First-principles data

CsCl-type RuSi (Pm-3m, cubic); LDA; average energy of the filled Ru d states -3.62 eV